Formula, Space group, Theory, Mean atomic volume [Å³/atom]
SrPd7, Fm-3m, GGA-PBEsol, 16
AlTe, R-3m, r²SCAN+D3(BJ), 31
CaCdBi2S4Br2, C2/m, MACE-MPA-0 (machine-learned potential), 27
W2Mo, P4/mmm, optB88-vdW, 16